Computed values

## tetragonal VMoN (P4/nmm), fixed NbMoN cell
HISS results
remark: without LO-TO splitting
highest zone-center phonon: 615 cm-1

## WPd2Ag (P4/mmm)
DFT (PBEsol) results
elastic Debye temperature: 325.2 K